Calculations on Sc$_{2}$AlIn$_{2}$GaN$_{6}$ [C2, no. 5] with LDA yield a Sc$_{2}$AlIn$_{3}$N$_{6}$–Sc$_{2}$AlGa$_{3}$N$_{6}$ mixing energy (C2/m endmembers as reference) of 18.61 meV/atom and a direction-averaged hole mass m$_{h}$ (harmonic mean) of 0.496 m₀.